DFT results

F6 O11 Tc4 (space group P$\bar{1}$, no. 2), gap: G0W0, wavelength: 589, thickness: 500 / G0W0 from r2SCAN / calculated G0W0 band gap used for the scissor correction of the spectrum 3.69 eV
Ge2TeSe (space group R-3m), gap: G0W0, wavelength: 1064, thickness: 500 / G0W0 from r2SCAN / calculated G0W0 band gap used for the scissor correction of the spectrum 0.48 eV
Al1 As4 Li1 Sn2 (space group I$\bar{4}$, no. 82), gap: G0W0, wavelength: 589, thickness: 100 / G0W0 from r2SCAN / calculated G0W0 band gap used for the scissor correction of the spectrum 1.50 eV
As1 Ca3 Cl3 (space group Pm$\bar{3}$m, no. 221), gap: G0W0, wavelength: 589, thickness: 500 / G0W0 from r2SCAN / calculated G0W0 band gap used for the scissor correction of the spectrum 3.95 eV